First-principles data

We ran WC on the (001) surface of clausthalite (PbSe) (thickness t = 9.3 Å) and found that its electron affinity is 3.79 eV. Experimentally, PbSe (Fm-3m) has an electron affinity of 4.2 eV.
We ran rev-vdW-DF2 on a neutral Cl vacancy (next to 2 Ni) in NiSnO2Cl2 (Pmm2) (24-atom cell) and found that its mean outward shift of the defect site's first shell of neighbours is 0.003 Å and its largest shift of a host atom is 0.185 Å.
We ran RPBE on FeTi2S4 (001) (C2/m) (thickness t = 10.0 Å) (remark: doubtful: it includes the strain energy of another functional's geometry) and found that its surface energy is 1.33 J/m2.
When neutral interstitial Te in rock-salt CaTe (32 atoms/cell) is calculated with GGA-PBEsol, the largest shift of a host atom is 1.271 Å.
We ran PET-OMat-S (machine-learned potential) on a neutral vacant Zr site in ZrCr2N3 (Fmmm) (pure-element reservoirs, 24-atom supercell) and found that its formation energy is 3.78 eV.
We ran GGA-PBE on WMoGe2Si2 (Amm2) and found that its density of states within about 0.4 eV of the Fermi level is 0.198 states/eV per atom.
We ran GGA-PBE on neutral interstitial Ta in half-Heusler TaRuSb (pure-element reservoirs, 24-atom supercell) and found that its formation energy is 2.80 eV.
We ran CHGNet 0.3.0 (machine-learned potential) on a neutral Si vacancy in Si (R-3m) (in-plane strain: +1% biaxial, plane: (111), cell size: 32 atoms, μi = μi(pure element)) and found that its formation energy is 0.87 eV. Measurements on Si (Fd-3m) find a vacancy formation energy of 3.6 eV (EPR).